First-principles data

CrF3(01-12) at its fivefold site, reaction Cr* + 3 F* + 3 Hhfac(g) → Cr vacancy + Cr(hfac)3(g) + 3 HF(g) at a top Cr atom (originally bonded to 5 F), 1.27 nm² cell by RPBE//r2SCAN+rVV10 (remark: r2SCAN+rVV10 missed its lab check on which materials etch; includes a rearrangement of the surface; its electronic state is in doubt) => total reaction energy per atom removed 1.75 eV
Si-rich a-SiN:H (13% H) containing one added Na atom, charge state 0, averaged over cells by PBEsol on r2SCAN geometries (remark: not checked against measurements; the glass is a bond-switching model; charge or spin leaves the guest in some cells; a lower path may be missing) => barrier for 10 Å migration out of its deepest site 2.13 eV
Ag substitutional at the Mo site of freestanding single-layer 2H-MoSe$_{2}$ by HSE06 (remark: the defect holds the carrier little better than the perfect sheet does; such values missed their lab check) => (1-/2-) CTL above the VBM 2.17 eV, (1-/2-) CTL below the CBM -0.19 eV, position of the -1/-2 defect transition level relative to E$_{vac}$ -3.56 eV
migration of atomic nitrogen into the Ru(10$\bar{1}$5) stepped surface, 4.9 N/nm² (5/cell), weakest-bound adatom, surface → subsurface (≤ 2.15 Å deep), most stable site of each, rest on the surface by BEEF-vdW on rescaled rev-vdW-DF2 geometries (remark: not checked against measurements; a lower route may have been missed) => E$_{a}$ (overall, without ZPE) 1.63 eV